DFT results

Q: What does r2SCAN+U shifted to the HSE06 gap give for orthorhombic rubidium copper cobalt fluoride (Rb2CuCoF6) (space group Cmmm, no. 65)?
A: The onset of direct absorption at 1 per μm is 3.15 eV, the calculated onset above band gap is 0.01 eV, the onset of direct absorption at 10 per μm is 4.40 eV, the direct absorption at 589 nm is 0.00 per μm and the efficiency of an ideal solar cell 0.5 μm thick by direct absorption is 2.9 %.

Task: estimate the r2SCAN+rVV10 shifted to the HSE06 gap result for monoclinic As2 K3 Nd1 S8 (space group C2/c, no. 15) (remark: 4f levels left out).
Answer: onset of direct absorption at 1 per μm 3.20 eV, calculated onset above band gap 0.45 eV, onset of direct absorption at 10 per μm 3.58 eV, direct absorption at 589 nm 0.00 per μm and efficiency of an ideal solar cell 0.5 μm thick by direct absorption 2.7 %